Relaxed structures from a DFT study of interstitial O at the threading edge (a-type) dislocation in AlN (P63mc)

They can include metastable forms and reference structures, such as a clean host or a free molecule. Learned potentials proposed many of the starting structures, and made any amorphous part.

The defect in the dipole's cell (Al340N340O, charge -1, net moment 1 μB), relaxed in r2SCAN:
681
Lattice="26.4386 0 -0.0002 1.6211 26.9622 -0.0001 0 0 9.9566" pbc="T T T"
Al 20.917 19.087 0.023
Al 24.258 21.838 0.004
Al 19.995 21.922 0.041
N 9 9.051 1.818
N 22.236 16.168 1.821
N 23.612 18.93 1.832
N 22.165 0.132 1.891
N 18.893 0.189 1.894
N 25.469 0.232 1.89
N 2.357 0.406 1.89
N 15.557 0.39 1.893
N 5.676 0.583 1.892
N 12.245 0.578 1.894
N 8.962 0.664 1.895
N 20.554 2.81 1.889
N 23.787 2.809 1.889
N 0.621 2.911 1.89
N 17.305 2.902 1.893
N 3.938 3.082 1.892
N 13.996 3.09 1.895
N 7.297 3.294 1.896
N 10.644 3.303 1.897
N 19 5.513 1.889
N 22.179 5.464 1.886
N 25.365 5.497 1.888
N 2.151 5.619 1.892
N 15.793 5.642 1.895
N 5.445 5.836 1.9
N 12.505 5.869 1.904
N 8.985 6.241 1.929
N 20.664 8.177 1.879
N 23.727 8.16 1.879
N 26.783 8.243 1.879
N 17.624 8.287 1.881
N 3.349 8.429 1.876
N 14.642 8.478 1.878
N 6.23 8.719 1.854
N 11.775 8.761 1.853
N 22.207 10.861 1.87
N 25.196 10.901 1.869
N 19.228 10.955 1.873
N 1.706 11.081 1.872
N 16.296 11.158 1.877
N 4.61 11.339 1.868
N 13.394 11.387 1.869
N 7.502 11.601 1.855
N 10.496 11.617 1.855
N 23.699 13.549 1.856
N 20.741 13.6 1.861
N 26.621 13.729 1.866
N 17.841 13.846 1.876
N 3.083 13.989 1.871
N 14.924 14.053 1.873
N 6.007 14.212 1.867
N 11.994 14.239 1.868
N 8.999 14.296 1.866
N 25.121 16.348 1.85
N 19.383 16.527 1.879
N 1.559 16.646 1.868
N 16.455 16.73 1.873
N 4.496 16.853 1.871
N 13.504 16.894 1.873
N 7.489 16.965 1.872
N 10.506 16.977 1.873
N 21.043 19.163 1.899
N 26.391 19.289 1.853
N 18.075 19.389 1.866
N 2.9 19.488 1.87
N 15.085 19.545 1.877
N 5.924 19.613 1.875
N 12.048 19.642 1.878
N 8.985 19.665 1.877
N 24.087 21.763 1.902
N 19.98 21.985 1.884
N 27.413 22.026 1.887
N 16.84 22.141 1.887
N 4.194 22.196 1.883
N 7.377 22.299 1.883
N 10.54 22.325 1.884
N 13.691 22.27 1.885
N 22.13 24.399 1.894
N 25.507 24.5 1.889
N 2.414 24.702 1.887
N 18.718 24.671 1.89
N 15.426 24.841 1.891
N 5.704 24.868 1.887
N 8.953 24.963 1.889
N 12.181 24.954 1.89
Al 22.238 17.881 2.448
Al 22.649 20.448 2.424
Al 18.417 21.176 2.428
Al 20.338 23.671 2.436
Al 22.166 1.94 2.467
Al 18.916 1.995 2.469
Al 25.439 2.029 2.469
Al 2.311 2.195 2.47
Al 15.615 2.178 2.471
Al 5.647 2.382 2.471
Al 12.29 2.379 2.472
Al 8.972 2.475 2.472
Al 20.578 4.607 2.472
Al 23.776 4.606 2.471
Al 0.562 4.702 2.473
Al 17.371 4.699 2.474
Al 3.836 4.867 2.476
Al 14.109 4.878 2.477
Al 7.191 5.08 2.498
Al 10.751 5.095 2.495
Al 19.108 7.309 2.477
Al 22.19 7.258 2.475
Al 25.281 7.291 2.476
Al 1.915 7.408 2.479
Al 16.059 7.436 2.48
Al 4.919 7.6 2.481
Al 13.077 7.633 2.482
Al 7.755 7.908 2.486
Al 10.266 7.937 2.492
Al 23.712 9.95 2.474
Al 20.692 9.968 2.475
Al 26.721 10.035 2.475
Al 17.703 10.085 2.477
Al 3.241 10.226 2.475
Al 14.766 10.281 2.475
Al 6.143 10.496 2.471
Al 11.869 10.534 2.472
Al 9.004 10.749 2.47
Al 22.207 12.641 2.469
Al 19.23 12.744 2.474
Al 25.202 12.681 2.47
Al 1.704 12.874 2.472
Al 16.319 12.964 2.474
Al 4.61 13.128 2.471
Al 13.406 13.177 2.473
Al 7.522 13.352 2.475
Al 10.486 13.367 2.475
Al 23.715 15.308 2.462
Al 20.725 15.371 2.468
Al 26.635 15.514 2.467
Al 17.857 15.656 2.473
Al 3.087 15.785 2.47
Al 14.936 15.851 2.472
Al 6.02 15.987 2.474
Al 11.988 16.015 2.474
Al 9.001 16.067 2.475
Al 25.09 18.119 2.452
Al 1.484 18.444 2.465
Al 19.491 18.36 2.474
Al 16.544 18.531 2.468
Al 4.444 18.639 2.47
Al 7.468 18.746 2.472
Al 13.546 18.681 2.472
Al 10.513 18.759 2.473
Al 25.868 21.021 2.453
Al 2.638 21.26 2.463
Al 15.241 21.332 2.464
Al 5.814 21.395 2.467
Al 12.105 21.428 2.469
Al 8.967 21.45 2.469
Al 23.843 23.575 2.453
Al 27.232 23.804 2.46
Al 17.035 23.92 2.457
Al 4.097 23.979 2.464
Al 7.348 24.087 2.467
Al 10.565 24.115 2.468
Al 13.78 24.058 2.467
Al 22.137 26.23 2.46
Al 25.454 26.305 2.464
Al 18.802 26.442 2.462
Al 2.35 26.488 2.466
Al 15.488 26.631 2.468
Al 5.67 26.659 2.467
Al 8.954 26.76 2.468
Al 12.21 26.751 2.469
N 7.722 7.824 4.34
N 10.295 7.84 4.341
N 9.005 10.719 4.327
N 7.532 13.331 4.35
N 20.71 15.335 4.346
N 23.727 15.278 4.338
N 22.236 17.828 4.3
N 25.096 18.093 4.317
N 22.658 20.521 4.348
N 18.376 21.158 4.35
N 18.914 2.023 4.381
N 22.169 1.965 4.38
N 25.443 2.056 4.378
N 2.313 2.225 4.38
N 15.612 2.21 4.382
N 5.652 2.411 4.385
N 12.284 2.407 4.387
N 8.971 2.499 4.387
N 20.58 4.621 4.376
N 23.777 4.622 4.376
N 0.56 4.721 4.377
N 17.374 4.716 4.379
N 3.833 4.89 4.381
N 14.112 4.899 4.384
N 7.21 5.115 4.39
N 10.736 5.126 4.392
N 19.113 7.306 4.369
N 22.191 7.259 4.368
N 25.278 7.291 4.368
N 1.903 7.402 4.366
N 16.074 7.425 4.368
N 4.889 7.578 4.36
N 13.109 7.606 4.362
N 23.714 9.939 4.362
N 20.689 9.956 4.363
N 26.729 10.021 4.362
N 17.696 10.066 4.364
N 3.249 10.206 4.362
N 14.761 10.259 4.365
N 6.148 10.468 4.352
N 11.865 10.503 4.352
N 22.206 12.622 4.354
N 19.214 12.718 4.359
N 25.216 12.66 4.354
N 1.722 12.853 4.359
N 16.306 12.94 4.364
N 4.627 13.105 4.359
N 13.392 13.153 4.361
N 10.479 13.346 4.35
N 26.651 15.492 4.351
N 17.846 15.63 4.363
N 3.102 15.763 4.359
N 14.924 15.828 4.363
N 6.03 15.971 4.359
N 11.979 15.998 4.36
N 9.002 16.054 4.358
N 19.483 18.324 4.363
N 1.483 18.423 4.356
N 16.541 18.512 4.366
N 4.444 18.629 4.363
N 7.467 18.74 4.365
N 13.542 18.669 4.367
N 10.511 18.753 4.366
N 25.849 21.03 4.372
N 2.628 21.266 4.375
N 15.238 21.331 4.373
N 5.81 21.402 4.373
N 12.104 21.432 4.373
N 8.965 21.457 4.373
N 23.843 23.604 4.375
N 20.357 23.76 4.363
N 27.229 23.83 4.375
N 17.032 23.946 4.381
N 4.096 24.002 4.376
N 7.349 24.106 4.377
N 10.564 24.13 4.377
N 13.778 24.075 4.378
N 22.138 26.265 4.385
N 25.457 26.335 4.38
N 2.353 26.52 4.378
N 18.8 26.487 4.379
N 5.674 26.687 4.38
N 15.483 26.661 4.383
N 8.956 26.783 4.381
N 12.207 26.774 4.382
Al 7.298 3.32 4.95
Al 5.434 5.845 4.937
Al 12.523 5.874 4.937
Al 8.994 6.296 4.858
Al 9.002 8.992 4.94
Al 23.572 18.905 4.913
Al 24.047 21.764 4.914
Al 27.386 22.034 4.949
Al 18.888 0.212 4.956
Al 22.162 0.153 4.953
Al 25.467 0.256 4.954
Al 2.357 0.433 4.957
Al 15.559 0.412 4.96
Al 5.678 0.605 4.957
Al 12.248 0.595 4.958
Al 8.965 0.68 4.956
Al 20.554 2.825 4.957
Al 23.787 2.828 4.956
Al 0.62 2.934 4.956
Al 17.305 2.921 4.957
Al 3.937 3.108 4.955
Al 14 3.111 4.956
Al 10.647 3.325 4.95
Al 19.005 5.52 4.957
Al 22.179 5.472 4.958
Al 25.361 5.508 4.957
Al 2.142 5.631 4.953
Al 15.805 5.65 4.953
Al 20.664 8.174 4.962
Al 23.726 8.159 4.961
Al 26.781 8.239 4.961
Al 17.627 8.279 4.962
Al 3.343 8.416 4.962
Al 14.65 8.462 4.962
Al 6.234 8.687 4.953
Al 11.772 8.723 4.954
Al 19.221 10.943 4.964
Al 22.205 10.854 4.963
Al 25.202 10.892 4.963
Al 1.716 11.066 4.961
Al 16.289 11.142 4.962
Al 4.623 11.318 4.96
Al 13.384 11.365 4.961
Al 7.515 11.572 4.959
Al 10.488 11.588 4.959
Al 23.704 13.536 4.961
Al 20.731 13.585 4.963
Al 26.632 13.716 4.959
Al 17.831 13.831 4.96
Al 3.099 13.97 4.959
Al 14.913 14.035 4.962
Al 6.021 14.193 4.961
Al 11.984 14.221 4.963
Al 9.002 14.282 4.961
Al 22.233 16.154 4.962
Al 25.119 16.338 4.952
Al 19.385 16.512 4.957
Al 1.565 16.628 4.957
Al 16.454 16.716 4.964
Al 4.503 16.838 4.962
Al 13.502 16.879 4.964
Al 7.493 16.955 4.963
Al 10.506 16.967 4.963
Al 21.08 19.094 4.967
Al 26.356 19.265 4.96
Al 18.1 19.379 4.974
Al 2.882 19.476 4.963
Al 15.098 19.535 4.965
Al 5.918 19.609 4.963
Al 12.054 19.637 4.964
Al 8.986 19.664 4.963
Al 16.854 22.146 4.965
Al 19.852 22.095 5.016
Al 4.182 22.207 4.958
Al 7.375 22.309 4.96
Al 10.545 22.332 4.961
Al 13.704 22.274 4.962
Al 22.12 24.426 4.956
Al 25.493 24.52 4.951
Al 2.405 24.724 4.956
Al 18.72 24.701 4.97
Al 5.702 24.888 4.958
Al 15.434 24.856 4.96
Al 8.955 24.978 4.959
Al 12.186 24.967 4.959
N 6.23 8.719 6.832
N 11.775 8.761 6.832
N 9 9.051 6.796
N 22.207 10.863 6.848
N 25.196 10.902 6.848
N 4.61 11.339 6.847
N 13.394 11.388 6.847
N 7.502 11.601 6.833
N 10.496 11.617 6.833
N 20.742 13.604 6.84
N 23.698 13.551 6.836
N 26.621 13.729 6.843
N 3.083 13.989 6.849
N 6.007 14.212 6.845
N 11.994 14.239 6.846
N 8.999 14.296 6.844
N 22.237 16.18 6.82
N 25.124 16.348 6.826
N 19.387 16.536 6.846
N 1.561 16.646 6.847
N 4.497 16.853 6.849
N 7.489 16.965 6.85
N 23.624 18.917 6.759
N 21.052 19.192 6.819
N 26.391 19.291 6.842
N 2.9 19.488 6.848
N 24.09 21.775 6.809
N 19.946 22.002 6.786
N 22.164 0.132 6.87
N 18.892 0.188 6.873
N 25.469 0.232 6.868
N 2.357 0.406 6.867
N 15.559 0.389 6.872
N 5.676 0.583 6.87
N 12.245 0.577 6.872
N 8.962 0.664 6.873
N 20.554 2.81 6.868
N 23.787 2.809 6.868
N 0.621 2.911 6.868
N 17.305 2.902 6.871
N 3.938 3.082 6.87
N 13.997 3.09 6.873
N 7.297 3.294 6.874
N 10.644 3.303 6.876
N 19 5.513 6.867
N 22.179 5.464 6.865
N 25.365 5.497 6.866
N 2.151 5.619 6.871
N 15.793 5.642 6.874
N 5.445 5.836 6.879
N 12.505 5.869 6.882
N 8.985 6.241 6.907
N 20.664 8.177 6.858
N 23.727 8.16 6.857
N 26.783 8.243 6.857
N 17.624 8.287 6.859
N 3.349 8.429 6.854
N 14.642 8.479 6.856
N 19.228 10.957 6.851
N 1.706 11.081 6.85
N 16.297 11.159 6.854
N 17.842 13.849 6.851
N 14.924 14.054 6.851
N 16.455 16.731 6.851
N 13.505 16.893 6.851
N 10.506 16.977 6.851
N 18.077 19.394 6.851
N 15.086 19.544 6.853
N 5.924 19.613 6.853
N 12.049 19.642 6.855
N 8.986 19.665 6.855
N 27.41 22.027 6.85
N 16.844 22.138 6.858
N 4.193 22.197 6.858
N 7.377 22.299 6.861
N 10.54 22.325 6.862
N 13.693 22.27 6.861
N 22.131 24.392 6.88
N 25.507 24.5 6.868
N 2.414 24.702 6.864
N 18.719 24.671 6.874
N 15.426 24.84 6.867
N 5.704 24.868 6.865
N 8.953 24.962 6.867
N 12.181 24.954 6.868
Al 22.165 1.94 7.446
Al 18.916 1.994 7.448
Al 25.44 2.029 7.446
Al 2.311 2.195 7.448
Al 5.647 2.382 7.449
Al 8.972 2.475 7.45
Al 23.775 4.606 7.45
Al 6.143 10.496 7.449
Al 9.004 10.749 7.448
Al 22.207 12.643 7.448
Al 25.202 12.682 7.449
Al 1.704 12.874 7.449
Al 4.61 13.128 7.45
Al 23.717 15.313 7.443
Al 20.722 15.377 7.447
Al 26.636 15.514 7.443
Al 17.86 15.66 7.448
Al 3.088 15.785 7.449
Al 22.238 17.913 7.417
Al 25.085 18.12 7.432
Al 1.486 18.444 7.446
Al 19.502 18.371 7.447
Al 4.444 18.639 7.449
Al 22.725 20.458 7.394
Al 25.864 21.035 7.418
Al 18.414 21.172 7.447
Al 2.636 21.262 7.434
Al 15.242 21.331 7.446
Al 5.814 21.395 7.443
Al 12.106 21.428 7.447
Al 8.967 21.45 7.447
Al 23.857 23.56 7.426
Al 20.346 23.659 7.446
Al 27.235 23.803 7.435
Al 17.031 23.917 7.441
Al 4.097 23.979 7.441
Al 7.348 24.087 7.445
Al 10.565 24.115 7.446
Al 13.78 24.057 7.445
Al 22.137 26.227 7.442
Al 25.455 26.305 7.438
Al 2.351 26.489 7.443
Al 15.488 26.63 7.447
Al 5.67 26.659 7.445
Al 8.954 26.76 7.446
Al 12.21 26.751 7.447
Al 15.615 2.178 7.451
Al 12.29 2.378 7.451
Al 20.578 4.606 7.451
Al 0.562 4.702 7.451
Al 17.371 4.699 7.452
Al 3.836 4.867 7.455
Al 14.109 4.878 7.456
Al 7.191 5.08 7.476
Al 10.751 5.095 7.473
Al 19.108 7.309 7.455
Al 22.19 7.258 7.453
Al 25.281 7.291 7.454
Al 1.915 7.408 7.457
Al 16.06 7.436 7.458
Al 4.919 7.6 7.46
Al 13.077 7.633 7.46
Al 7.755 7.908 7.464
Al 10.266 7.937 7.47
Al 20.692 9.969 7.453
Al 23.711 9.95 7.452
Al 26.721 10.036 7.453
Al 17.703 10.086 7.455
Al 3.241 10.226 7.453
Al 14.766 10.282 7.453
Al 11.869 10.534 7.451
Al 19.23 12.746 7.452
Al 16.321 12.965 7.451
Al 13.406 13.177 7.451
Al 7.523 13.352 7.453
Al 10.486 13.367 7.453
Al 14.936 15.851 7.452
Al 6.02 15.987 7.452
Al 11.988 16.015 7.453
Al 9.002 16.067 7.453
Al 16.543 18.531 7.45
Al 7.468 18.746 7.45
Al 13.547 18.681 7.45
Al 10.514 18.759 7.451
Al 18.803 26.441 7.452
N 23.289 20.52 9.173
N 19.113 7.305 9.347
N 22.191 7.259 9.347
N 25.278 7.292 9.346
N 1.903 7.403 9.344
N 16.074 7.424 9.346
N 4.889 7.578 9.338
N 13.109 7.604 9.34
N 7.722 7.824 9.318
N 10.294 7.84 9.32
N 23.714 9.941 9.34
N 20.689 9.956 9.341
N 26.727 10.023 9.34
N 17.696 10.065 9.343
N 3.249 10.205 9.34
N 14.76 10.256 9.343
N 6.148 10.468 9.33
N 11.864 10.502 9.331
N 9.005 10.718 9.305
N 22.205 12.626 9.333
N 19.214 12.718 9.337
N 25.212 12.666 9.333
N 1.723 12.85 9.337
N 16.3 12.931 9.342
N 4.627 13.105 9.337
N 13.39 13.151 9.339
N 7.532 13.33 9.328
N 10.478 13.345 9.328
N 20.703 15.342 9.323
N 23.716 15.297 9.316
N 26.656 15.484 9.328
N 17.825 15.606 9.339
N 3.104 15.761 9.338
N 14.915 15.824 9.342
N 6.03 15.97 9.337
N 11.975 15.998 9.338
N 9.001 16.053 9.337
N 22.192 17.907 9.291
N 25.11 18.075 9.306
N 19.397 18.251 9.334
N 1.496 18.421 9.334
N 16.506 18.505 9.342
N 4.45 18.628 9.341
N 7.468 18.74 9.343
N 13.53 18.669 9.345
N 10.507 18.752 9.344
N 25.963 21.061 9.349
N 2.659 21.27 9.35
N 18.913 2.018 9.36
N 22.168 1.965 9.358
N 25.445 2.061 9.356
N 2.315 2.228 9.358
N 15.613 2.204 9.362
N 5.652 2.412 9.363
N 12.284 2.407 9.366
N 8.971 2.5 9.365
N 20.58 4.62 9.355
N 23.777 4.623 9.354
N 0.561 4.723 9.355
N 17.374 4.714 9.358
N 3.833 4.891 9.36
N 14.113 4.897 9.363
N 7.211 5.116 9.368
N 10.736 5.125 9.37
O 21.064 20.708 9.363
N 18.317 21.166 9.352
N 15.219 21.334 9.353
N 5.818 21.403 9.35
N 12.098 21.433 9.351
N 8.965 21.457 9.351
N 23.889 23.619 9.362
N 20.36 23.715 9.362
N 27.248 23.842 9.355
N 17.022 23.948 9.359
N 4.103 24.005 9.355
N 7.35 24.107 9.355
N 10.563 24.131 9.355
N 13.774 24.078 9.357
N 22.14 26.259 9.363
N 25.466 26.351 9.355
N 2.358 26.528 9.356
N 18.803 26.469 9.363
N 5.676 26.69 9.358
N 15.482 26.661 9.361
N 8.956 26.784 9.359
N 12.206 26.775 9.36
Al 8.994 6.296 9.836
Al 18.887 0.203 9.933
Al 22.162 0.152 9.931
Al 25.472 0.265 9.932
Al 2.36 0.437 9.935
Al 15.564 0.402 9.937
Al 5.679 0.607 9.935
Al 12.248 0.595 9.936
Al 8.965 0.681 9.935
Al 20.553 2.823 9.935
Al 23.787 2.828 9.934
Al 0.622 2.937 9.934
Al 17.305 2.919 9.935
Al 3.938 3.109 9.933
Al 14.001 3.108 9.934
Al 7.299 3.321 9.928
Al 10.647 3.324 9.928
Al 19.005 5.52 9.936
Al 22.178 5.472 9.936
Al 25.361 5.509 9.935
Al 2.142 5.632 9.931
Al 15.805 5.649 9.932
Al 5.435 5.845 9.915
Al 12.523 5.873 9.915
Al 20.664 8.175 9.94
Al 23.726 8.16 9.939
Al 26.78 8.24 9.939
Al 17.628 8.278 9.94
Al 3.343 8.416 9.94
Al 14.65 8.46 9.941
Al 6.234 8.687 9.931
Al 11.772 8.722 9.932
Al 9.002 8.992 9.918
Al 19.221 10.943 9.942
Al 22.205 10.856 9.941
Al 25.2 10.895 9.94
Al 1.716 11.065 9.94
Al 16.287 11.137 9.94
Al 4.623 11.317 9.938
Al 13.384 11.364 9.939
Al 7.515 11.572 9.937
Al 10.487 11.588 9.938
Al 23.698 13.548 9.938
Al 20.731 13.59 9.94
Al 26.634 13.712 9.938
Al 17.823 13.819 9.939
Al 3.099 13.969 9.937
Al 14.911 14.033 9.94
Al 6.021 14.193 9.939
Al 11.983 14.221 9.941
Al 9.001 14.281 9.939
Al 22.217 16.193 9.921
Al 25.129 16.327 9.933
Al 19.352 16.483 9.94
Al 1.567 16.626 9.934
Al 16.445 16.712 9.939
Al 4.504 16.838 9.94
Al 13.497 16.88 9.942
Al 7.492 16.955 9.941
Al 10.504 16.967 9.942
Al 23.595 18.873 9.938
Al 26.373 19.272 9.927
Al 18.062 19.379 9.934
Al 2.891 19.478 9.94
Al 15.082 19.539 9.943
Al 5.921 19.609 9.942
Al 12.048 19.639 9.943
Al 8.985 19.664 9.942
Al 16.847 22.148 9.944
Al 27.448 22.051 9.937
Al 4.198 22.211 9.938
Al 7.379 22.31 9.939
Al 10.543 22.333 9.94
Al 13.696 22.277 9.941
Al 22.116 24.41 9.928
Al 25.516 24.548 9.928
Al 2.416 24.735 9.935
Al 18.74 24.655 9.938
Al 5.706 24.891 9.936
Al 15.434 24.856 9.938
Al 8.956 24.979 9.937
Al 12.185 24.968 9.938
